{"compound": "tetragonal ordered KMgAs0.5Sb0.5", "space_group": "P4mm, #99", "method": "N12", "atomic volume [A^3/atom]": 28.6}
{"compound": "hexagonal Ba1 K1 Sb1", "space_group": "P6_3/mmc, #194", "method": "HSE06", "electron band mass [mₑ]": 0.26}
{"compound": "monoclinic ordered SrAl0.5Ga1.5S2Se2", "space_group": "Pm, #6", "method": "r2SCAN", "atomic volume [A^3/atom]": 25.5}
{"compound": "monoclinic Al1 Ba3 In3 Pt3 Zn2", "space_group": "Cm, #8", "method": "r2SCAN+SOC", "D(E) averaged from about 0.4 eV below to about 0.4 eV above E_F [states/eV per atom]": 0.509}
{"compound": "tetragonal Ru2 Si2 Yb1", "space_group": "I4/mmm, #139", "method": "MACE-MPA-0 (machine-learned potential)", "lowest optical-branch frequency at the BZ center (negative for an imaginary mode) [1/cm]": 81.14}
{"compound": "tetragonal Fe1 In1 Rh2", "space_group": "P4/mmm, #123", "system": "[100] axis strained uniaxially by -3%", "method": "N12", "D(E) averaged from about 0.2 eV below to about 0.2 eV above E_F [states/eV per atom]": 0.862, "average band velocity magnitude at E_F [10⁵ m/s]": 2.322, "degree of spin polarisation around E_F [%]": -72.06, "maximum site-projected spin moment [μ_B]": 3.020, "E(ε) − E(0) [meV per atom]": 2.339, "uniaxial normal stress (compression negative) [GPa]": -1.687}
{"compound": "hexagonal Ca1 In2 Pt4 Y1", "space_group": "P-6m2, #187", "method": "HSE12s", "atomic volume [A^3/atom]": 20.3}
{"compound": "Zn5Sn3Se8", "space_group": "R-3m", "method": "r2SCAN+rVV10", "D(E) averaged from about 0.4 eV below to about 0.4 eV above E_F [states/eV per atom]": 0.140}
{"compound": "KBiO2", "space_group": "C2/c", "system": "+3% biaxial strain in the (010) plane", "method": "WC", "calculated minimum direct energy gap [eV]": 1.715}
{"compound": "Cd2Ni3Si", "space_group": "R-3m", "method": "SevenNet-0 (machine-learned potential)", "lowest optical-branch frequency at the BZ center (negative for an imaginary mode) [1/cm]": 89.96}
{"compound": "In2Si2O7", "space_group": "C2/m", "system": "-2.4% uniaxial strain along [010]", "method": "PBEsol", "static dielectric constant": 9.5}
{"compound": "orthorhombic As2 Ba1 Cu4", "space_group": "Cmmm, #65", "system": "under biaxial strain of +2.4% in the (100) plane", "method": "r2SCAN", "remark": "doubtful", "E(ε) − E(0) [meV per atom]": 8.919}
{"compound": "orthorhombic ordered Mg0.75Hg0.25S", "space_group": "Cmmm, #65", "system": "sheared by +5.4% between the [100] and [010] axes", "method": "HSE06", "mean nearest-neighbor separation [Å]": 2.614, "minimum distance from Mg to its nearest neighbors [Å]": 2.586, "maximum distance from Mg to its first-shell neighbors [Å]": 2.675}
{"compound": "rhombohedral Au5 Sn1", "space_group": "R32, #155", "observed": "band gap 0 eV (a metal, no gap)", "method": "HSE06", "calculated band gap [eV]": 0.00}
{"compound": "trigonal ordered In0.5Ga0.5S0.75Te0.25", "space_group": "P3m1, #156", "method": "HSE06+D3(BJ)", "calculated band gap [eV]": 1.12}
{"compound": "tetragonal Ge1 Si1 Ta1", "space_group": "I4mm, #107", "observed": "Ge1 Si1 Ta1 (P6222): resistivity 60 μΩ cm (298 K)", "method": "PBEsol", "electron-phonon resistivity at 300 K [μΩ·cm]": 9.9}
{"compound": "cubic Nb2 Ta1 Zr1", "space_group": "Fm-3m, #225", "method": "LDA", "atomic volume [A^3/atom]": 17.9}
{"compound": "tetragonal As2 Co2 Zr1", "space_group": "I4/mmm, #139", "method": "MACE-MPA-0 (machine-learned potential)", "K_0 [GPa]": 138}
{"compound": "monoclinic Cd2 Ga6 Hf3 Zn1", "space_group": "C2/m, #12", "method": "PBEsol", "K_0 [GPa]": 109}
{"compound": "trigonal Hf1 I6 Ru1", "space_group": "P-31m, #162", "system": "+1.5% biaxial (0001) strain at constant perpendicular cell length", "method": "HSE06+D3", "mean nearest-neighbor separation [Å]": 2.728, "minimum distance from Ru to its nearest neighbors [Å]": 2.715, "maximum distance from Ru to its first-shell neighbors [Å]": 2.715}
{"compound": "CuYIn", "space_group": "P63/mmc", "method": "HSE06", "remark": "without LO-TO splitting", "maximum zone-center phonon frequency (no LO-TO splitting) [1/cm]": 185}
{"compound": "trigonal Pt1 S8 Sn1 V2", "space_group": "P3m1, #156", "method": "r2SCAN", "net magnetization [μB/atom]": 0.17}
{"compound": "hexagonal ordered LuNiGe0.5Si0.5", "space_group": "P-6m2, #187", "system": "lattice fixed to that of La2Ni2GeSi", "method": "PBEsol", "mean nearest-neighbor separation [Å]": 2.598, "avg. NN distance at the Lu site (12 neighbors) [Å]": 3.166}
{"compound": "A15 Mo3Sn", "space_group": "Pm-3n", "system": "-0.8% biaxial strain in the (110) plane", "method": "HISS", "atomic volume [A^3/atom]": 15.9}